Relaxed structures from a DFT study of a Si vacancy near the interface of Hf0.5Zr0.5O2/SiO2 on Si(001)

They can include metastable forms and reference structures, such as a clean host or a free molecule. Learned potentials proposed many of the starting structures, and made any amorphous part.

A periodic cell (H4Hf17O130Si121Zr16, charge +1, net moment 1 μB), relaxed in r2SCAN:
288
Lattice="10.8885 0 0 0 10.8885 0 1.0861 -0.355 38.0228" pbc="T T T"
O 2.88 2.676 0.167
O 8.349 8.056 0.234
Si 4.053 3.808 0.299
Si 9.482 9.222 0.281
Si 1.608 1.687 0.42
Si 2.029 7.008 0.383
Si 7.223 6.918 0.515
Si 4.135 9.345 0.452
Si 7.53 1.753 0.575
Si 9.204 3.53 0.626
Si 2.844 0.004 1.639
Si 0.267 8.098 1.562
Si 5.695 2.729 1.672
Si 3.045 5.413 1.733
Si 8.499 10.859 1.73
Si 8.326 5.328 1.827
Si 5.658 8.14 1.774
Si 0.123 2.708 1.874
Si 4.298 1.323 3.002
Si 9.813 6.738 3.022
Si 1.554 9.473 3.027
Si 1.587 4.101 3.091
Si 7.062 9.516 3.075
Si 9.805 1.235 3.215
Si 6.949 4.035 3.193
Si 4.362 6.743 3.153
Si 5.655 -0.035 4.415
Si 2.955 2.683 4.404
Si 2.934 8.125 4.421
Si 8.432 8.107 4.399
Si 8.372 2.632 4.48
Si 0.242 5.428 4.47
Si 0.275 10.774 4.522
Si 5.664 5.403 4.564
Si 1.631 1.312 5.813
Si 7.014 1.276 5.835
Si 4.277 4.015 5.843
Si 9.758 4.028 5.804
Si 1.597 6.776 5.829
Si 7.084 6.769 5.833
Si 9.763 9.429 5.836
Si 4.314 9.476 5.797
Si 2.975 -0.047 7.186
Si 0.235 2.66 7.162
Si 5.671 2.661 7.175
Si 2.939 5.4 7.193
Si 8.419 5.385 7.199
Si 0.226 8.087 7.212
Si 5.689 8.116 7.176
Si 8.387 10.783 7.188
Si 9.749 1.291 8.517
Si 1.57 4.044 8.54
Si 7.038 4.009 8.539
Si 1.598 9.464 8.534
Si 4.346 1.306 8.553
Si 4.34 6.738 8.55
Si 9.761 6.735 8.597
Si 7.058 9.414 8.593
Si 5.722 -0.056 9.899
Si 11.084 -0.093 9.873
Si 8.39 2.642 9.899
Si 2.972 2.7 9.864
Si 5.707 5.369 9.926
Si 11.102 5.369 9.947
Si 2.98 8.117 9.894
Si 8.378 8.018 10.025
Si 1.613 1.288 11.123
Si 4.392 9.461 11.238
Si 7.056 1.29 11.312
Si 4.351 4.027 11.286
Si 9.709 4 11.288
Si 1.594 6.775 11.25
Si 9.72 9.477 11.316
Si 7.056 6.563 11.453
Si 3.016 0.013 12.469
Si 11.124 2.58 12.472
Si 5.67 2.622 12.64
Si 2.97 5.421 12.593
Si 11.111 8.119 12.624
Si 8.358 -0.073 12.749
Si 5.745 8.114 12.665
Si 8.38 5.099 12.937
Si 1.569 3.994 13.755
Si 1.619 9.604 13.788
Si 4.317 1.276 14.001
Si 9.765 1.359 13.979
Si 9.762 6.747 13.977
Si 4.139 6.979 13.971
Si 7.018 9.44 14.195
Si 8.774 3.256 15.008
Si 2.672 2.504 15.134
Si 11.079 5.237 15.132
Si 0.543 0.22 15.243
Si 3.235 8.823 15.296
Si 5.128 10.368 15.314
Si 8.268 7.815 15.472
Si 5.567 6.185 15.569
O 1.604 1.381 15.67
O 9.965 4.136 15.713
O 7.056 6.691 15.786
O 7.843 2.716 16.245
H 1.011 5.843 16.204
O 3.08 3.35 16.464
O 11.186 10.267 16.624
H 5.411 -0.116 16.72
O 2.471 8.662 16.754
O 4.953 5.589 16.893
O 8.87 8.123 16.963
Si 1.26 9.38 17.611
Si 7.71 2.862 17.885
O 9.995 5.946 17.923
Si 2.513 3.398 17.991
O 6.29 3.642 18.015
O 0.975 3.954 18.021
Si 9.751 7.523 18.21
Si 5.16 4.747 18.286
O 11.192 8.256 18.256
O 9.116 3.526 18.381
O 2.637 1.916 18.586
Si 10.416 4.512 18.583
O 7.428 1.521 18.737
O 3.668 4.298 18.727
O 1.952 10.277 18.752
O 5.822 5.709 19.385
Si 2.039 0.792 19.575
O 8.953 7.753 19.618
O 11.426 1.303 19.917
O 6.611 10.169 19.91
Si 7.463 0.667 20.137
O 10.651 4.769 20.146
O 9.057 0.383 20.365
O 2.92 0.639 20.905
Si 6.361 5.3 20.874
Si 10.317 1.099 21.055
O 7.817 4.649 21.052
Si 9.196 8.078 21.205
Hf 6 8.911 21.293
O 6.988 1.35 21.522
O 5.293 4.225 21.488
O 10.418 9.014 21.459
O 6.374 6.777 21.554
O 3.282 5.827 21.687
Zr 9.715 4.55 21.829
O 10.006 2.498 21.878
O 4.159 8.312 21.913
O 7.872 8.71 22.013
O 9.332 6.695 22.093
O 2.849 3.214 22.192
Si 3.892 4.431 22.239
O 1.56 7.742 22.153
O 10.903 0.325 22.357
Si 3.03 7.251 22.396
O 5.403 10.367 22.552
Hf 3.141 1.111 22.819
O 11.302 4.87 23.144
Zr 0.67 9.279 23.105
O 2.551 10.034 23.282
Zr 7.591 6.742 23.386
Hf 6.578 0.966 23.474
O 4.893 2.031 23.577
O 1.554 1.87 23.72
O 6.464 5.102 23.834
O 3.833 4.664 23.891
O 8.858 4.949 23.947
Hf 10.409 1.599 23.975
O 8.391 2.047 23.959
O 3.349 7.266 24.065
O 5.883 7.702 24.113
Zr 4.44 9.278 24.137
Hf 1.836 3.884 24.194
O 11.482 7.888 24.682
O 10.627 -0.201 24.781
Zr 10.434 6.081 24.779
O 8.749 7.539 24.841
O 6.26 10.255 24.852
Hf 5.037 6 25.02
O 3.707 0.396 25.063
Zr 7.506 3.688 25.05
O 10.98 3.143 25.279
O 6.581 1.756 25.528
O 1.402 5.532 25.486
Zr 4.547 2.27 25.77
O 2.693 3.059 25.918
O 5.583 4.095 25.951
Hf 2.153 7.376 26.042
O 3.713 8.829 26.051
O 6.725 6.316 26.348
O 3.769 6.108 26.55
O 8.63 9.793 26.569
O 9.792 6.04 26.658
Zr 6.827 -0.201 26.755
Hf 8.306 7.634 26.847
Hf 10.532 10.484 26.827
O 1.462 0.833 26.9
O 1.267 9.162 26.911
O 7.995 3.787 26.953
Zr 3.025 10.52 26.953
O 9.933 1.515 27.083
Hf 0.919 2.77 27.185
O 4.724 0.91 27.367
O 6.513 8.847 27.596
Zr 6.497 4.963 27.939
O 1.883 6.91 28.084
O 9.951 7.959 28.114
O 7.285 1.173 28.2
O 10.388 3.959 28.253
Hf 8.877 2.539 28.446
O 2.243 3.795 28.367
O 4.906 3.67 28.46
Zr 3.346 5.512 28.541
O 8.022 6.21 28.607
Hf 9.954 5.894 28.827
O 5.208 6.437 28.9
O 2.778 9.738 28.931
O 10.615 10.373 28.919
Zr 11.71 8.546 29.047
Zr 5.615 1.902 29.256
O 0.904 1.904 29.417
Hf 5.776 8.37 29.443
O 7.294 3.495 29.464
O 5.414 10.502 29.708
O 3.727 1.523 29.935
O 11.077 6.954 30.197
O 9.244 1.895 30.336
Hf 2.354 2.984 30.261
O 2.911 5.117 30.435
O 7.376 8.222 30.445
Hf 3.609 10.384 30.583
Zr 10.886 0.518 30.657
O 9.548 4.693 30.811
O 4.421 8.497 30.96
O 0.91 9.386 30.969
O 5.843 2.528 31.32
Zr 7.92 3.268 31.484
O 1.977 0.884 31.673
O 1.052 3.706 31.715
Si 10.58 4.525 32.034
Si 7.712 8.435 32.011
O 3.503 3.384 32.14
O 7.084 4.973 32.165
Hf 11.166 7.886 32.223
O 2.402 7.235 32.333
O 9.176 7.883 32.277
O 9.886 0.135 32.377
O 7.465 9.987 32.371
Zr 2.521 5.197 32.547
Si 4.834 2.615 32.599
O 7.801 1.732 32.73
O 11.225 5.837 32.709
O 3.216 9.856 32.767
O 6.514 7.628 32.853
Si 8.406 0.268 33.009
O 4.276 1.131 32.982
O 4.742 5.975 33.04
Hf 4.065 7.977 33.03
Si 2.76 0.494 33.067
O 9.78 3.606 33.15
Si 6.389 5.976 33.189
O 5.437 3.332 33.939
O 11.2 8.719 34.028
O 1.937 0.788 34.392
O 2.445 5.218 34.51
O 8.257 0.066 34.63
O 7.194 5.856 34.606
Si 9.998 3.441 34.808
O 3.423 7.639 34.898
O 11.521 2.886 35.167
O 8.809 2.505 35.344
O 3.495 2.543 35.433
O 9.648 4.91 35.375
O 9.268 7.464 35.352
Si 1.967 1.952 35.53
Si 5.122 2.8 35.464
Si 2.46 6.474 35.531
Si 10.765 8.135 35.458
Si 7.823 1.244 35.645
O 6.213 1.578 35.611
Si 8.496 6.056 35.569
O 11.84 6.987 35.837
O 5.45 3.791 36.725
O 10.813 9.209 36.714
O 1.881 1.252 36.996
O 2.897 5.888 36.989
O 8.171 0.775 37.147
O 7.884 5.969 37.077
H 10.778 3.61 37.324
H 5.881 9.568 37.274
O 4.141 7.856 37.996

A periodic cell (H4Hf17O130Si121Zr16, charge +2), relaxed in r2SCAN:
288
Lattice="10.8885 0 0 0 10.8885 0 1.0861 -0.355 38.0228" pbc="T T T"
O 2.777 2.752 0.2
Si 3.967 3.863 0.279
O 8.245 8.132 0.254
Si 9.401 9.272 0.25
Si 1.519 1.739 0.406
Si 1.942 7.045 0.359
Si 4.029 9.409 0.426
Si 7.142 6.966 0.487
Si 7.446 1.804 0.553
Si 9.107 3.595 0.604
Si 2.747 0.065 1.644
Si 0.17 8.141 1.566
Si 8.409 0.026 1.725
Si 5.604 2.777 1.675
Si 2.955 5.468 1.741
Si 5.557 8.197 1.749
Si 8.23 5.385 1.833
Si 10.907 2.768 1.86
Si 4.182 1.395 2.997
Si 9.701 6.805 3.018
Si 1.442 9.541 3.017
Si 6.95 9.582 3.048
Si 1.473 4.167 3.071
Si 4.254 6.822 3.14
Si 9.693 1.309 3.205
Si 6.829 4.111 3.185
Si 5.543 0.035 4.408
Si 2.828 2.751 4.408
Si 2.82 8.201 4.42
Si 8.307 8.177 4.403
Si 8.26 2.713 4.475
Si 0.127 5.493 4.469
Si 0.153 10.843 4.521
Si 5.535 5.475 4.568
Si 1.486 1.395 5.814
Si 6.882 1.372 5.811
Si 4.124 4.103 5.841
Si 9.631 4.109 5.802
Si 6.95 6.849 5.83
Si 1.468 6.859 5.815
Si 9.631 9.513 5.832
Si 4.191 9.559 5.787
Si 2.836 0.034 7.175
Si 8.249 0.002 7.174
Si 10.975 2.741 7.185
Si 5.534 2.754 7.16
Si 2.775 5.482 7.204
Si 8.29 5.465 7.199
Si 5.553 8.2 7.181
Si 10.982 8.164 7.208
Si 4.2 1.403 8.521
Si 9.576 1.392 8.541
Si 6.887 4.109 8.527
Si 4.184 6.822 8.538
Si 1.454 9.556 8.522
Si 1.386 4.143 8.573
Si 9.626 6.819 8.595
Si 6.924 9.536 8.562
Si 2.833 2.798 9.835
Si 5.564 0.05 9.873
Si 10.923 -0.013 9.868
Si 8.188 2.741 9.935
Si 5.558 5.473 9.91
Si 2.824 8.201 9.881
Si 10.895 5.449 10.026
Si 8.253 8.157 9.97
Si 1.435 1.411 11.067
Si 4.24 9.567 11.199
Si 6.824 1.405 11.338
Si 4.219 4.099 11.267
Si 6.882 6.799 11.349
Si 1.451 6.869 11.26
Si 9.584 9.556 11.335
Si 9.394 4.123 11.4
Si 2.836 0.094 12.383
Si 10.946 2.697 12.428
Si 2.92 5.567 12.563
Si 8.122 -0.014 12.698
Si 5.468 2.743 12.729
Si 10.979 8.184 12.674
Si 5.586 8.26 12.655
Si 7.943 5.413 12.964
Si 1.453 4.129 13.625
Si 9.731 1.213 13.818
Si 1.688 9.553 13.778
Si 4.043 1.285 14
Si 9.616 6.783 14.017
Si 4.251 6.891 14.031
Si 6.917 9.53 14.227
Si 0.484 0.095 15.138
Si 2.361 2.589 15.063
Si 11.036 5.293 15.121
Si 6.093 5.799 15.068
Si 3.294 8.712 15.273
Si 5.002 10.432 15.305
O 0.896 1.754 15.648
Si 8.26 7.933 15.551
Si 9.994 2.455 15.694
O 7.029 6.891 15.828
O 10.216 4.04 15.882
H 1.052 5.987 16.065
O 5.488 4.983 16.334
O 2.934 3.317 16.362
O 11.29 10.276 16.598
H 5.25 -0.002 16.703
O 2.487 8.583 16.711
O 9.079 1.893 16.887
O 8.975 8.134 17.011
O 7.037 3.479 17.557
Si 1.361 9.38 17.597
Si 5.754 4.445 17.86
Si 2.81 3.395 17.977
O 10.233 5.977 17.994
Si 8.329 2.682 18.133
O 1.384 4.157 18.255
Si 9.865 7.542 18.259
O 11.267 8.343 18.321
O 4.261 4.016 18.379
O 2.805 1.91 18.569
O 9.572 3.553 18.718
O 2.128 10.299 18.663
Si 10.794 4.656 18.793
O 7.617 1.649 19.118
O 6.27 5.399 19.066
Si 2.208 0.777 19.554
O 9.053 7.732 19.657
O 0.695 1.268 19.887
O 6.755 10.141 19.981
Si 7.664 0.569 20.324
O 10.963 5.012 20.335
O 9.261 0.249 20.421
Si 6.503 5.216 20.682
O 3.076 0.584 20.881
Si 10.509 1.039 21.057
O 7.939 4.593 21.073
Si 9.274 8.027 21.249
O 5.364 4.231 21.327
O 6.442 6.716 21.32
Hf 6.066 8.847 21.307
O 10.455 8.997 21.555
O 7.235 1.195 21.729
O 3.326 5.774 21.653
Zr 9.829 4.497 21.842
O 10.138 2.439 21.855
O 4.218 8.254 21.882
O 7.923 8.608 22.048
O 2.988 3.139 22.125
O 9.428 6.637 22.112
O 1.624 7.706 22.149
Si 3.996 4.386 22.162
O 11.149 0.309 22.351
Si 3.092 7.195 22.374
O 5.465 10.31 22.596
Hf 3.265 1.069 22.81
Zr 0.771 9.24 23.133
O 11.4 4.809 23.174
Zr 7.649 6.645 23.31
O 2.661 9.988 23.292
Hf 6.669 0.847 23.603
O 5.004 1.969 23.614
O 1.698 1.855 23.742
O 3.935 4.61 23.826
O 6.539 5.025 23.808
O 8.946 4.862 23.914
Hf 10.53 1.569 23.963
O 8.508 1.98 24.034
O 3.406 7.206 24.05
O 5.937 7.613 24.004
Zr 4.498 9.209 24.141
Hf 1.954 3.853 24.204
O 11.539 7.837 24.695
Zr 10.496 6.028 24.766
O 8.765 7.436 24.805
O 10.705 10.655 24.771
O 6.31 10.136 24.926
Zr 7.594 3.621 25.036
Hf 5.104 5.937 24.987
O 3.784 0.353 25.092
O 11.072 3.086 25.282
O 1.462 5.481 25.501
O 6.666 1.673 25.591
Zr 4.618 2.219 25.807
O 2.782 3.037 25.941
O 5.663 4.04 25.922
Hf 2.214 7.322 26.046
O 3.769 8.767 26.056
O 6.752 6.285 26.334
O 3.835 6.04 26.533
O 9.838 5.989 26.641
O 8.689 9.737 26.561
Hf 8.354 7.575 26.818
Hf 10.585 10.449 26.82
Zr 6.887 10.624 26.815
O 1.52 0.795 26.903
O 8.053 3.746 26.95
O 1.319 9.122 26.909
Zr 3.078 10.471 26.946
O 9.987 1.477 27.099
Hf 0.972 2.728 27.186
O 4.779 0.852 27.401
O 6.579 8.779 27.625
Zr 6.537 4.918 27.904
O 1.945 6.869 28.087
O 10.006 7.906 28.097
O 7.344 1.117 28.25
O 10.44 3.923 28.258
Hf 8.925 2.506 28.449
O 4.952 3.604 28.409
O 2.287 3.743 28.383
Zr 3.392 5.458 28.529
O 8.062 6.167 28.58
Hf 9.991 5.857 28.814
O 5.249 6.376 28.905
O 2.814 9.695 28.935
O 10.648 10.33 28.913
Zr 0.863 8.508 29.04
Zr 5.652 1.863 29.256
O 0.932 1.857 29.422
Hf 5.807 8.307 29.449
O 7.321 3.457 29.459
O 5.449 10.447 29.713
O 3.765 1.489 29.953
O 11.108 6.923 30.199
O 9.279 1.877 30.35
Hf 2.374 2.938 30.272
O 2.951 5.077 30.435
O 7.403 8.169 30.458
Hf 3.645 10.347 30.577
Zr 10.905 0.481 30.654
O 9.556 4.678 30.799
O 4.443 8.453 30.969
O 0.929 9.358 30.968
O 5.852 2.52 31.324
Zr 7.933 3.248 31.47
O 1.995 0.864 31.674
O 1.058 3.69 31.705
Si 10.587 4.51 32.02
Si 7.724 8.404 32.021
O 3.496 3.351 32.158
O 7.094 4.953 32.161
Hf 11.174 7.862 32.206
O 2.406 7.218 32.334
O 9.186 7.85 32.3
O 9.896 0.107 32.383
O 7.476 9.958 32.376
Zr 2.525 5.179 32.526
Si 4.841 2.599 32.597
O 7.807 1.712 32.727
O 11.232 5.815 32.708
O 3.241 9.84 32.771
O 6.517 7.605 32.861
Si 8.413 0.247 33.002
O 4.294 1.12 33.012
O 4.74 5.951 33.036
Hf 4.075 7.957 33.019
Si 2.779 0.477 33.063
O 9.774 3.598 33.138
Si 6.385 5.952 33.176
O 5.43 3.338 33.937
O 11.204 8.712 34.017
O 1.938 0.778 34.383
O 2.43 5.208 34.507
O 8.243 0.062 34.632
O 7.18 5.833 34.603
Si 9.978 3.44 34.788
O 3.422 7.628 34.901
O 11.498 2.883 35.161
O 8.788 2.512 35.342
O 3.473 2.542 35.444
Si 5.095 2.807 35.448
O 9.635 4.907 35.372
O 9.255 7.462 35.354
Si 10.752 8.135 35.436
Si 1.942 1.953 35.503
Si 8.483 6.052 35.548
Si 2.443 6.472 35.507
Si 7.797 1.252 35.62
O 6.187 1.591 35.618
O 11.83 7.001 35.851
O 5.402 3.806 36.72
O 10.768 9.222 36.695
O 1.826 1.268 36.983
O 2.863 5.892 36.987
O 8.122 0.794 37.14
O 7.858 5.982 37.061
H 5.757 9.634 37.243
H 10.693 3.693 37.314
O 4.021 7.924 38.004

A periodic cell (H4Hf17O130Si121Zr16, charge +2), relaxed in r2SCAN:
288
Lattice="10.8885 0 0 0 10.8885 0 1.0861 -0.355 38.0228" pbc="T T T"
O 2.874 2.687 0.201
Si 4.052 3.813 0.284
O 8.349 8.064 0.264
Si 9.483 9.227 0.263
Si 1.601 1.694 0.41
Si 2.033 7.01 0.361
Si 4.142 9.355 0.439
Si 7.224 6.92 0.501
Si 7.534 1.763 0.556
Si 9.211 3.542 0.612
Si 2.847 0.011 1.643
Si 0.271 8.103 1.572
Si 5.696 2.735 1.68
Si 3.044 5.42 1.743
Si 8.497 10.869 1.734
Si 8.332 5.33 1.832
Si 5.66 8.147 1.775
Si 0.116 2.715 1.883
Si 4.3 1.328 2.999
Si 9.815 6.742 3.017
Si 1.556 9.481 3.027
Si 1.589 4.103 3.086
Si 7.066 9.519 3.068
Si 9.803 1.24 3.218
Si 6.953 4.041 3.194
Si 4.364 6.752 3.15
Si 5.658 -0.03 4.421
Si 2.957 2.688 4.418
Si 2.934 8.132 4.434
Si 8.434 8.112 4.408
Si 8.369 2.639 4.493
Si 0.238 5.429 4.48
Si 0.276 10.78 4.532
Si 5.662 5.412 4.573
Si 1.635 1.313 5.82
Si 7.018 1.273 5.84
Si 4.284 4.018 5.849
Si 9.761 4.028 5.811
Si 1.601 6.772 5.83
Si 7.088 6.772 5.836
Si 9.769 9.428 5.84
Si 4.319 9.481 5.801
Si 2.98 -0.044 7.201
Si 0.239 2.662 7.176
Si 5.675 2.661 7.187
Si 2.94 5.4 7.211
Si 8.419 5.387 7.21
Si 0.23 8.086 7.223
Si 5.691 8.122 7.19
Si 8.393 10.781 7.197
Si 9.756 1.284 8.522
Si 7.045 4.005 8.546
Si 1.608 9.46 8.54
Si 4.353 1.309 8.565
Si 1.575 4.041 8.555
Si 4.346 6.739 8.557
Si 9.765 6.732 8.602
Si 7.064 9.416 8.605
Si 5.728 -0.051 9.919
Si 8.393 2.626 9.907
Si 2.985 2.704 9.883
Si 5.71 5.366 9.934
Si 2.982 8.115 9.911
Si 11.093 10.791 9.883
Si 11.098 5.366 9.965
Si 8.383 8.016 10.034
Si 1.631 1.281 11.128
Si 4.405 9.454 11.248
Si 7.046 1.309 11.341
Si 4.37 4.027 11.307
Si 9.712 3.979 11.292
Si 1.593 6.77 11.262
Si 9.726 9.474 11.321
Si 7.068 6.553 11.454
Si 3.038 0.017 12.483
Si 11.139 2.571 12.479
Si 2.976 5.421 12.6
Si 11.105 8.108 12.637
Si 5.744 2.71 12.699
Si 5.755 8.102 12.676
Si 8.359 -0.078 12.757
Si 8.357 5.038 12.944
Si 1.579 3.99 13.759
Si 1.625 9.601 13.785
Si 4.356 1.303 13.993
Si 9.781 1.344 13.977
Si 9.743 6.719 13.971
Si 4.139 6.979 13.981
Si 7.022 9.43 14.203
Si 8.798 3.228 15.027
Si 2.691 2.503 15.139
Si 11.082 5.229 15.134
Si 0.558 0.212 15.248
Si 3.237 8.829 15.299
Si 5.133 10.379 15.313
Si 8.261 7.791 15.478
Si 5.551 6.175 15.584
O 1.625 1.372 15.654
O 9.979 4.125 15.718
O 7.052 6.659 15.767
O 7.858 2.687 16.246
H 1.007 5.863 16.194
O 3.083 3.351 16.466
O 11.193 10.262 16.623
H 5.424 -0.118 16.72
O 2.475 8.66 16.751
O 4.93 5.599 16.91
O 8.863 8.103 16.961
Si 1.262 9.371 17.617
Si 7.709 2.855 17.889
O 9.996 5.934 17.913
Si 2.512 3.388 17.997
O 6.294 3.65 17.977
O 0.977 3.95 18.015
Si 9.75 7.508 18.213
O 11.19 8.243 18.242
Si 5.159 4.739 18.293
O 9.118 3.518 18.375
O 2.632 1.899 18.573
Si 10.418 4.504 18.587
O 7.411 1.523 18.741
O 3.672 4.278 18.735
O 1.952 10.266 18.756
O 5.827 5.696 19.388
Si 2.039 0.784 19.578
O 8.952 7.742 19.615
O 11.425 1.296 19.913
O 6.609 10.164 19.906
Si 7.458 0.661 20.139
O 10.653 4.765 20.146
O 9.055 0.383 20.352
O 2.923 0.637 20.903
Si 6.364 5.293 20.881
Si 10.314 1.095 21.051
O 7.819 4.641 21.052
Si 9.196 8.073 21.204
Hf 5.998 8.907 21.293
O 10.421 9.009 21.445
O 6.988 1.344 21.524
O 5.295 4.218 21.49
O 6.375 6.772 21.554
O 3.284 5.821 21.685
Zr 9.715 4.545 21.832
O 10.005 2.494 21.872
O 4.158 8.307 21.911
O 7.873 8.707 22.009
O 9.332 6.691 22.091
O 1.559 7.735 22.148
O 2.848 3.209 22.191
Si 3.892 4.425 22.24
O 10.895 0.319 22.353
Si 3.03 7.245 22.393
O 5.402 10.363 22.551
Hf 3.14 1.107 22.82
O 11.303 4.868 23.142
Zr 0.67 9.273 23.098
O 2.548 10.029 23.278
Zr 7.591 6.74 23.386
Hf 6.577 0.961 23.475
O 4.892 2.028 23.577
O 1.551 1.866 23.717
O 6.464 5.099 23.834
O 3.833 4.658 23.892
O 8.858 4.945 23.943
Hf 10.406 1.594 23.971
O 8.389 2.046 23.957
O 3.347 7.261 24.063
O 5.881 7.698 24.111
Zr 4.437 9.273 24.133
Hf 1.834 3.879 24.192
O 11.482 7.883 24.677
O 10.624 -0.204 24.778
Zr 10.434 6.077 24.777
O 8.748 7.536 24.84
O 6.255 10.252 24.852
Zr 7.506 3.685 25.049
Hf 5.035 5.997 25.018
O 3.702 0.394 25.057
O 10.977 3.141 25.275
O 6.58 1.753 25.528
O 1.4 5.527 25.485
Zr 4.545 2.27 25.764
O 2.689 3.056 25.916
O 5.582 4.093 25.952
Hf 2.15 7.374 26.037
O 3.71 8.826 26.047
O 6.722 6.314 26.348
O 3.768 6.106 26.55
O 8.627 9.79 26.567
O 9.789 6.035 26.657
Zr 6.825 -0.205 26.752
Hf 8.303 7.632 26.843
Hf 10.529 10.482 26.82
O 1.457 0.832 26.9
O 1.263 9.16 26.906
Zr 3.022 10.521 26.944
O 7.992 3.784 26.954
O 9.929 1.514 27.08
Hf 0.915 2.77 27.177
O 4.719 0.911 27.364
O 6.512 8.842 27.594
Zr 6.494 4.962 27.936
O 1.875 6.905 28.08
O 9.95 7.957 28.11
O 7.28 1.169 28.2
O 10.384 3.954 28.254
Hf 8.873 2.536 28.44
O 2.238 3.792 28.367
O 4.901 3.669 28.463
Zr 3.342 5.51 28.534
O 8.02 6.206 28.607
Hf 9.951 5.892 28.818
O 5.203 6.435 28.9
O 2.775 9.731 28.924
O 10.611 10.37 28.917
Zr 11.708 8.545 29.038
Zr 5.609 1.899 29.247
O 0.9 1.9 29.422
Hf 5.776 8.366 29.437
O 7.288 3.49 29.464
O 5.404 10.493 29.702
O 3.724 1.518 29.939
O 11.07 6.956 30.199
O 9.237 1.89 30.337
Hf 2.352 2.981 30.255
O 2.904 5.118 30.434
O 7.376 8.224 30.445
Hf 3.6 10.378 30.574
Zr 10.882 0.515 30.651
O 9.543 4.687 30.814
O 4.419 8.492 30.961
O 0.917 9.386 30.964
O 5.844 2.516 31.321
Zr 7.917 3.261 31.474
O 1.975 0.882 31.677
O 1.052 3.704 31.716
Si 10.579 4.522 32.032
Si 7.709 8.438 32.009
O 3.503 3.385 32.137
O 7.085 4.967 32.168
Hf 11.162 7.882 32.203
O 2.398 7.235 32.334
O 9.173 7.888 32.286
O 9.886 0.13 32.379
O 7.459 9.988 32.376
Zr 2.518 5.197 32.532
Si 4.832 2.613 32.593
O 7.804 1.737 32.746
O 11.222 5.835 32.708
O 3.221 9.856 32.772
O 6.513 7.627 32.852
Si 8.406 0.268 33.005
O 4.272 1.139 33.005
O 4.74 5.973 33.041
Hf 4.066 7.977 33.015
Si 2.761 0.493 33.065
O 9.785 3.604 33.156
Si 6.386 5.976 33.182
O 5.434 3.335 33.936
O 11.209 8.712 34.023
O 1.937 0.787 34.396
O 2.439 5.212 34.508
O 8.26 0.064 34.633
O 7.193 5.858 34.606
Si 9.999 3.442 34.804
O 3.427 7.64 34.9
O 11.52 2.888 35.182
O 8.816 2.508 35.363
O 9.649 4.909 35.385
O 9.272 7.465 35.366
Si 10.773 8.13 35.444
Si 1.965 1.956 35.521
O 3.495 2.544 35.455
Si 5.12 2.8 35.45
Si 2.462 6.474 35.513
Si 7.823 1.248 35.633
O 6.213 1.585 35.62
Si 8.498 6.056 35.556
O 11.847 6.992 35.857
O 5.446 3.793 36.722
O 10.812 9.211 36.708
O 1.875 1.258 36.999
O 2.903 5.886 36.982
O 8.16 0.776 37.147
O 7.886 5.972 37.074
H 10.805 3.636 37.325
H 5.883 9.577 37.261
O 4.144 7.864 38.007
